Calculated properties

| Formula | System | Theory | Remark | Isotropic ¹⁷⁷Hf hyperfine coupling a [MHz] | Axial ¹⁷⁷Hf hyperfine coupling b (A∥ = a + 2b) [MHz] |
|---|---|---|---|---|---|
| m-HfO2 | Al_Hf-Nb_Hf associate, charge +1, spin 1/2, about C1 symmetry, nucleus: Hf with 7 O at 2.03 to 2.28 Å, 2.28 Å from the atom with the most spin | r2SCAN on HSE06 geometries | a lower, rearranged state exists; the isotropic part lacks core polarization | -14.8 | -0.73 |